| Compound | Symmetry | Functional | Result |
|---|---|---|---|
| Zn4In2As3I5 | Pmm2 | r2SCAN+rVV10 | theoretical density 5.21 g/cc; energy above the lowest-energy combination of other phases 26 meV/atom; crystal binding energy relative to isolated atoms 2.51 eV/atom |
| Ti3Be4Si4 | Immm | r²SCAN | theoretical density 3.61 g/cc; energy above the lowest-energy combination of other phases 134 meV/atom; crystal binding energy relative to isolated atoms 4.71 eV/atom; density of states at the Fermi energy 0.46 per eV per atom |
| K3Na(TeO3)2 | P-3 | r²SCAN | theoretical density 3.60 g/cc; energy above the lowest-energy combination of other phases 19 meV/atom; crystal binding energy relative to isolated atoms 3.72 eV/atom |
| BeZrO3 | R-3c | r²SCAN | theoretical density 4.63 g/cc; energy above the lowest-energy combination of other phases 145 meV/atom |
| Ge3Si2As | R-3m | r2SCAN+D4 | theoretical density 4.40 g/cc; energy above the lowest-energy combination of other phases 45 meV/atom |
| V2H | C222 | PBEsol | theoretical density 6.00 g/cc; density of states at the Fermi energy 0.68 per eV per atom |
| LiAuSb | P63/mmc | PBEsol | theoretical density 9.20 g/cc; energy above the lowest-energy combination of other phases 98 meV/atom; density of states at the Fermi energy 0.30 per eV per atom |
| YTiOF5 | I4mm | r²SCAN | theoretical density 2.99 g/cc; energy above the lowest-energy combination of other phases 83 meV/atom; crystal binding energy relative to isolated atoms 5.95 eV/atom |
| Ba6Ni5O15 | R32 | r2SCAN+U | theoretical density 6.21 g/cc; energy above the lowest-energy combination of other phases 2 meV/atom |
| BeZn2GeP2Se2 | P-4m2 | r²SCAN | theoretical density 4.51 g/cc; energy above the lowest-energy combination of other phases 33 meV/atom; crystal binding energy relative to isolated atoms 3.37 eV/atom |
| K2Ta2O5 | P42/mmc | r²SCAN | theoretical density 6.82 g/cc; energy above the lowest-energy combination of other phases 130 meV/atom; crystal binding energy relative to isolated atoms 6.12 eV/atom; density of states at the Fermi energy 0.24 per eV per atom |
| NdCu2Ga2 | I4/mmm | r²SCAN | theoretical density 7.70 g/cc; energy above the lowest-energy combination of other phases 6 meV/atom; density of states at the Fermi energy 0.48 per eV per atom |
| ScHO | P21/c | r2SCAN+rVV10 | theoretical density 3.12 g/cc; energy above the lowest-energy combination of other phases 57 meV/atom; crystal binding energy relative to isolated atoms 5.53 eV/atom |
| FeCoB | P4/mbm | r²SCAN | theoretical density 7.84 g/cc; crystal binding energy relative to isolated atoms 5.40 eV/atom; density of states at the Fermi energy 0.68 per eV per atom |
| Pd3GeO8 | R-3m | r²SCAN | theoretical density 5.76 g/cc; energy above the lowest-energy combination of other phases 45 meV/atom; crystal binding energy relative to isolated atoms 3.99 eV/atom |
| Tm5H4F11 | P-3m1 | r²SCAN | theoretical density 6.60 g/cc; energy above the lowest-energy combination of other phases 142 meV/atom |